Task: estimate the HSE06 on r2SCAN geometries result for slip by 1/2[1-10] on (111) in ZnSe (F-43m) (in the shuffle set) (remark: not checked against measurements).
Answer: γ_usf, relaxed parallel as well as perpendicular to the slip plane 745 mJ/m²

Q: What does HSE06 on r2SCAN geometries give for glide on (111) with slip vector 1/2[1-10] in Ga1 P1 (F-43m) (shuffle plane, n-type with a carrier density of 2×10²⁰ cm⁻³) (remark: not checked against measurements)?
A: The γ_usf, relaxed parallel as well as perpendicular to the slip plane is 1386 mJ/m².